First-principles data

Formula, Space group, System, Theory, Remark, Result
Al2PtCo3Ir2, No. 47, +1% biaxial (001) strain at constant perpendicular cell length, PBEsol+DMFT, -, calculated bandgap energy 0.0 eV
Ni3Pt4W2, No. 12, -, PET-OMat-S (machine-learned potential), -, modulus of rigidity (Hill average) 99.45 GPa; modulus of elasticity (Hill average) 263.9 GPa; νH 0.327; longitudinal wave velocity of the polycrystalline aggregate 4.705 km/s; isotropic aggregate VS 2.387 km/s; θD from the mean sound velocity 330.5 K
Al5Ag2Ti, No. 139, -, vdW-DF-cx, -, density of states within about 0.2 eV of the Fermi energy 0.259 states/eV per atom
Ba2Y2O5, P21/c, -, DFT-LDA, doubtful, hole conductivity effective mass (directional harmonic mean) 5.540 mₑ
TiWCa2O6, No. 12, -, DFT (PBEsol), -, bulk elastic modulus 189 GPa
CoMoB2, No. 62, -, DFT (PBEsol), -, density of states within about 0.4 eV of the Fermi energy 0.506 states/eV per atom
CuVO2, No. 194, at the lattice parameters of ScCuO2, AM05, -, net magnetic moment μ 0.5 μ_B/atom
Ca2ZnO3, P-3m1, -, DFT (PBEsol), -, elastic constant C33 228.6 GPa; elastic constant C44 57.44 GPa; νH 0.340; longitudinal wave velocity of the polycrystalline aggregate 6.684 km/s; isotropic aggregate VS 3.293 km/s; θD from the mean sound velocity 478.7 K
MnPdIrFe, No. 119, -, PET-OMat-S (machine-learned potential), -, volume 14 Å^3/atom
CsHg2AlTe4, I222, -, DFT (PBEsol), -, bulk elastic modulus 14 GPa
SnZrPb2O6, No. 6, -, PBE0@PBE, -, calculated smallest direct gap 4.511 eV
Mg2Sc6O, Fm-3m, -2.4% biaxial strain in the (001) plane, BEEF-vdW, -, calculated bandgap energy 0.0 eV
Na2CsAs, No. 225, -, r2SCAN meta-GGA, -, average electron effective mass 0.13 mₑ
Ni4AuRuSi6, No. 25, -, OFR2, -, density of states within about 0.4 eV of the Fermi energy 0.303 states/eV per atom
C2H18CdN2O12S2, No. 2, 1 GPa, vdW-DF3-opt1, -, calculated bandgap energy 4.6 eV
Al5NiCu4, No. 123, -, HSE06 hybrid DFT, -, volume 13 Å^3/atom